Simulation summary

- HCOOH* → CHOH* + O* on Cp-precovered Mo(110) (2.3 Cp/nm²), 1.75 nm² surface supercell: harmonic transition-state theory on r²SCAN+rVV10//rev-vdW-DF2 (remark: the same calculation in rev-vdW-DF2 missed its lab check on clean surfaces' barriers; the barrier may be too high, as the path starts above the reactants' lowest state) log10 k_fwd (s⁻¹) at 200 °C 7.6, log10 k_fwd (s⁻¹) at 300 °C 8.6, log10 k_fwd (s⁻¹) at 400 °C 9.2, log10 of the reverse rate constant in s⁻¹ at 300 °C, per site at unit coverages -3.9
- surface reaction Al(CH3)3(ads) → Al(CH3)2(ads) + CH3(ads) on Rh(111) at an initial CH3 coverage of 3.0 nm⁻², 1.01 nm² surface supercell: harmonic transition-state theory on rev-vdW-DF2 (remark: this method missed its lab check on clean surfaces' barriers; the layer rearranges into a higher form than its reference, and a lower one may exist; the search may have missed a lower arrangement of the layer; only an estimate, as no saddle converged; may be too fast, as any rise to the separated fragments isn't counted) log10 k_fwd (s⁻¹) at 200 °C 11.4, log10 k_fwd (s⁻¹) at 300 °C 11.7, log10 k_fwd (s⁻¹) at 400 °C 11.9, log10(reaction probability per collision from the gas) at 300 °C, site blocking by the layer ignored 0.0
- reaction Ru(PhEt)(chd)* → Ru(chd)* + PhEt* on Ru(10-11), PhEt: ethylbenzene, chd: 1,3-cyclohexadiene: harmonic transition-state theory on optB88-vdW//rev-vdW-DF2 (remark: the same calculation in rev-vdW-DF2 missed its lab check on barriers; the path may rise further; only an estimate, as no saddle converged) log10 k_fwd (s⁻¹) at 200 °C 5.4, log10 k_fwd (s⁻¹) at 300 °C 6.7, log10 k_fwd (s⁻¹) at 400 °C 7.7, log10 of the reverse rate constant in s⁻¹ at 300 °C, per site at unit coverages -20.3, common logarithm of the reaction probability per molecule striking the surface from the gas at 300 °C 0.0
- the reaction Ir(MeCp)(cod)* + O* → Ir(cod)* + cyclo[C(CH3)(O)CHCHCHCH]* on Ir(211), cod: 1,5-cyclooctadiene: harmonic transition-state theory on RPBE//rev-vdW-DF2 (remark: the saddle is only one stage's, and another may be higher; a much lower path may exist; DFT didn't follow the whole path) log10 of the forward rate constant in s⁻¹ at 200 °C, per site at unit coverages -17.5, log10 of the forward rate constant in s⁻¹ at 300 °C, per site at unit coverages -12.2, log10 of the forward rate constant in s⁻¹ at 400 °C, per site at unit coverages -8.5, log10 of the reverse rate constant in s⁻¹ at 300 °C, per site at unit coverages -22.8